Calculations on orthorhombic InGaAsSb [Pmm2] with PET-OMAD-S (machine-learned potential) yield a ΔEf of -0.1 eV atom⁻¹.
With PBEsol, we obtain for monoclinic Ra2Rb2SO2 [C2/m] a polycrystalline shear wave velocity of 1.500 km/s and a Debye temperature (elastic) of 158.0 K.
With HSE06, we obtain for hexagonal Pd5Mg [P-62m] a ΔEf of -0.4 eV atom⁻¹.
With PBEsol, we obtain for HgSiSe [Pmn21] a cell volume per atom of 22 Å³/atom.